Calculations on Ag2SrSiS4 [I-42m, #121] with DFT-r2SCAN yield a magnetic moment per atom of 0.00 μB per atom.

Calculations on LaIn3 [Pm-3m, #221] with DFT-r2SCAN yield a magnetic moment per atom of 0.00 μB per atom.

With DFT-r2SCAN, we obtain for Fe4CoRh3 [Im-3m] a magnetic moment per atom of 2.25 μB per atom.

Calculations on PbTh3O7 [P21/m] with DFT-r2SCAN yield a magnetic moment per atom of 0.00 μB per atom.

Calculations on Ag2PdTaSe4 [I-42m, #121] with DFT-PBE yield a magnetic moment per atom of 0.00 μB per atom.

With DFT-HSE06, we obtain for SiO2 [I4/mcm] a magnetic moment per atom of 0.00 μB per atom.

Calculations on Ba2SmNbO6 [Fm-3m, #225] with DFT-r2SCAN (remark: 4f moments left out) yield a magnetic moment per atom of 0.00 μB per atom.

With DFT-PBE, we obtain for TbNiGa [Pnma, #62] (remark: 4f moments left out) a magnetic moment per atom of 0.00 μB per atom.

With DFT-r2SCAN, we obtain for Rb2V4O9 [C2, #5] a magnetic moment per atom of 0.00 μB per atom.

With DFT-r2SCAN, we obtain for CdReF6 [R-3, #148] a magnetic moment per atom of 0.00 μB per atom.

With DFT-HSE06, we obtain for Ba4Zr3TiO12 [Amm2, #38] a magnetic moment per atom of 0.00 μB per atom.

Calculations on SiPH4I3 [P1, #1] with r²SCAN+D4 yield a magnetic moment per atom of 0.00 μB per atom.

Calculations on NaGaTi2O6 [Amm2, #38] with DFT-r2SCAN yield a magnetic moment per atom of 0.00 μB per atom.

With DFT-r2SCAN, we obtain for EuRhO3 [Pnma, #62] a magnetic moment per atom of 1.20 μB per atom.

With DFT-r2SCAN, we obtain for Li2CeSe2S [Cmmm, #65] a magnetic moment per atom of 0.00 μB per atom.

Calculations on V2MoO6F4 [P2_1, #4] with r²SCAN+rVV10 yield a magnetic moment per atom of 0.00 μB per atom.

Calculations on FeAsO4 [P3_121, #152] with DFT-r2SCAN yield a magnetic moment per atom of 0.00 μB per atom.

Calculations on Y2RuZn3 [Cmcm] with DFT-r2SCAN yield a magnetic moment per atom of 0.00 μB per atom.

With r²SCAN+rVV10, we obtain for PdCl3 [Immm] a magnetic moment per atom of 0.00 μB per atom.

Calculations on SrCaCu2P2 [Pnnm, #58] with DFT-HSE06 yield a magnetic moment per atom of 0.00 μB per atom.

With DFT-r2SCAN, we obtain for NaGaCr2O8 [C2/m] a magnetic moment per atom of 0.00 μB per atom.

With r²SCAN+rVV10, we obtain for Zr2Ti3CuSb3 [P6_3/mcm, #193] a magnetic moment per atom of 0.00 μB per atom.

With DFT-r2SCAN, we obtain for LuGaO2 [P6_3/mmc, #194] a magnetic moment per atom of 0.00 μB per atom.

With r²SCAN+rVV10, we obtain for LiB(OH)4 [P2_1, #4] a magnetic moment per atom of 0.00 μB per atom.

With DFT-PBE, we obtain for K2MnTe2 [Ibam, #72] a magnetic moment per atom of 0.00 μB per atom.

With r²SCAN+U+rVV10, we obtain for CoIBr [P3m1, #156] a magnetic moment per atom of 0.00 μB per atom.

With DFT-r2SCAN, we obtain for BaMg2P2 [P-3m1, #164] a magnetic moment per atom of 0.00 μB per atom.

With r²SCAN+U, we obtain for CaMn4O8 [P-1] a magnetic moment per atom of 0.00 μB per atom.

With r²SCAN+rVV10, we obtain for Mn3S3·2H2O [C2] a magnetic moment per atom of 0.00 μB per atom.

Calculations on Zr2NiSb4 [P-4m2] with DFT-PBE yield a magnetic moment per atom of 0.00 μB per atom.

With DFT-r2SCAN, we obtain for YMnAl [P4/nmm, #129] a magnetic moment per atom of 0.00 μB per atom.

Calculations on NiFeF6 [Fm-3m, #225] with r²SCAN+U yield a magnetic moment per atom of 0.75 μB per atom.